Simulation summary

1. distrontium stannate (space group #55): r2SCAN net moment 0.0 μB per atom
2. Rb2CuNbOTe3 (space group #14): r2SCAN energy of formation -1.2 eV per atom
3. Tl2Ru2O7 (space group #227): PBEsol (remark: the magnetic order is undecided) largest atomic moment 0.63 μB, magnetisation 0.00 T, size of the spin polarisation at Fermi level 0.00 %, lead of parallel spins over the best other order -3 meV per magnetic atom
4. Ba3Mo2O9 (space group R-3c), (01-12) surface, against: GaAs: band alignment (HSE06, as a correction to r2SCAN+U) barrier for electrons from GaAs by HSE06 1.22 eV, barrier for holes from GaAs by HSE06 1.63 eV, limiting barrier from GaAs by HSE06 at the most stable face 1.22 eV
5. MgMo3B8 (space group #12), (110) face: r2SCAN surface energy 1.7 J/m²
6. MgAgIn (space group F-43m), (210) surface: r2SCAN work function 4.0 eV
7. tungsten sulfide selenide (space group #164): r2SCAN+rVV10 shear modulus 40 GPa, Young's modulus 98 GPa
8. RuInSi2P5 (space group #1): r2SCAN density 4.44 g/cm³, energy above competing phases 145 meV/atom, cohesive energy 4.18 eV/atom
9. Ta8Si9As7 (space group P4mm): r2SCAN bulk modulus 171 GPa
10. NaBe2BO4 (space group I-42m): r2SCAN volume 8 Å³ per atom
11. Ti4CuAu3 (space group #25): LDA shear modulus 63 GPa, Young's modulus 169 GPa
12. RbSc(CO3)2 (space group R-3), (01-12) surface: r2SCAN surface energy 0.5 J/m²